Computed values

[r2SCAN+D3(BJ)] chalcopyrite AgAlSe2 (I-42d), Pd substituting for Ag, 1 in 10: net spin moment of the cell = 1 μB, largest spin moment on one atom = 0.584 μB
[DFT-r2SCAN] Ga2GeNa2Se6 (Fdd2), neutral sodium monovacancy, cell size N_atoms = 44: net spin moment of the cell = 1 μB, largest spin moment on one atom = 0.362 μB
[WC] MgCdZnSe3 (Cm), neutral Mg vacancy, 36-atom cell (remark: doubtful: the moment doesn't fit the electron count, so bands are partly filled on this k-mesh): net spin moment of the cell = 1.534 μB, largest spin moment on one atom = 0.321 μB
[DFT-r2SCAN] sodium lithium ruthenium oxide (Na2Li2RuO4) (C2/m), lithium-site zinc, substituted fraction x = 1/6 (remark: not the ground state): net spin moment of the cell = 5 μB, largest spin moment on one atom = 1.095 μB
[mBJ] Ni2GeO4 (Fd-3m), Zn substituting for Ge, 1 in 4: net spin moment of the cell = 14 μB, largest spin moment on one atom = 1.745 μB
[DFT (LDA)] magnesium lead tin selenide (MgPbSnSe3) (P3m1), tin-site gallium, substituted fraction x = 1/4 (remark: doubtful): net spin moment of the cell = 0.003 μB, largest spin moment on one atom = 0.000 μB
[vdW-DF-cx] Mg3Se2Te (Cc), Sb substituting for Se (site 1 of 2), 1 in 16: net spin moment of the cell = 1 μB, largest spin moment on one atom = 0.244 μB
[HISS] calcium titanium oxide (Ca4Ti4O11) (Pm), neutral lithium interstitial, cell size N_atoms = 38: net spin moment of the cell = 1 μB, largest spin moment on one atom = 0.646 μB
[DFT-PBEsol] Cr3AgO8 (P-1), neutral Cu interstitial, 36-atom cell (remark: doubtful: it relaxed to a cell whose proportions differ from the given one's by over 8%): net spin moment of the cell = 9.273 μB, largest spin moment on one atom = 2.157 μB
[DFT-PBEsol] barium niobium oxide (Ba5Nb4O15) (P-3m1), niobium-site manganese (3-fold site), substituted fraction x = 1/4: net spin moment of the cell = 2 μB, largest spin moment on one atom = 1.566 μB
[MS0] intermetallic Mn2CoAl (F-43m), cobalt-site gallium, substituted fraction x = 1/8 (remark: doubtful: the run may have ended in a false, metastable or unconverged electronic or spin state): net spin moment of the cell = 67.97 μB, largest spin moment on one atom = 3.733 μB
[DFT-r2SCAN] Rb2OsF6 (P-3m1), neutral Cu interstitial, 27-atom cell: net spin moment of the cell = 5 μB, largest spin moment on one atom = 1.170 μB
[AM05] barium copper bismuth oxide (Ba2CuBiO6) (I4/mmm), copper-site cadmium, substituted fraction x = 1/4 (remark: doubtful): net spin moment of the cell = 0.006 μB, largest spin moment on one atom = 0.001 μB
[r2SCAN+D3(BJ)-ATM] chalcopyrite cadmium tin diphosphide (I-42d), tin-site molybdenum, substituted fraction x = 1/8: net spin moment of the cell = 2 μB, largest spin moment on one atom = 1.210 μB
[DFT-PBEsol] magnesium hafnium oxide (Mg2HfO4) (Fd-3m), neutral magnesium monovacancy, cell size N_atoms = 28: net spin moment of the cell = 2 μB, largest spin moment on one atom = 0.275 μB
[DFT-r2SCAN] Cs4RhO4 (C2/m), P substituting for O, 1 in 16: net spin moment of the cell = 9 μB, largest spin moment on one atom = 1.464 μB
[DFT-r2SCAN] double perovskite CoMoO6Sr2 (I4/m), strontium-site calcium, substituted fraction x = 1/6 (remark: not the ground state): net spin moment of the cell = 9 μB, largest spin moment on one atom = 2.646 μB
[DFT-r2SCAN] intermetallic CoNi3 (P-6m2), neutral nickel monovacancy (next to 12 Ni), cell size N_atoms = 36 (remark: doubtful): net spin moment of the cell = 34.62 μB
[AM05] wurtzite-derived Mg2N3P, magnesium-site rhenium, substituted fraction x = 1/16: net spin moment of the cell = 2.999 μB
[r2SCAN+D3(BJ)] silver cadmium aluminum telluride (AgCd2AlTe4) (I-42m), tellurium-site bismuth, substituted fraction x = 1/16: net spin moment of the cell = 1 μB, largest spin moment on one atom = 0.241 μB
[HSE06+D3(BJ)] tantalum tungsten vanadium sulfide (TaWV2S8) (P3m1), neutral tungsten antisite on the vanadium site (site 2 of 2), cell size N_atoms = 36: net spin moment of the cell = 5.387 μB, largest spin moment on one atom = 1.168 μB
[rVV10] NiCl2 (nickelous chloride) (P63mc), chlorine-site selenium (site 2 of 2), substituted fraction x = 1/16: net spin moment of the cell = 15 μB, largest spin moment on one atom = 1.487 μB
[LDA+U] yttrium molybdenum oxide (Y3MoO6) (R-3), yttrium-site titanium, 8.33% Ti doping: net spin moment of the cell = 13 μB, largest spin moment on one atom = 2.316 μB
[DFT-r2SCAN] cesium scandium thallium chloride (CsScTl2Cl6) (R3), neutral chlorine monovacancy (site 1 of 2), cell size N_atoms = 30: net spin moment of the cell = 1 μB, largest spin moment on one atom = 0.113 μB